Calculated properties

the reaction H2* + Cl* → HCl* + H* on Ir(111) precovered with 7.8 Cl per nm², 1.03 nm² cell | r²SCAN+rVV10//rev-vdW-DF2 (remark: not checked against measurements; the search may have missed a lower arrangement of the layer) | reaction energy E$_{rxn}$, non-interacting separate adsorbates: -0.01 eV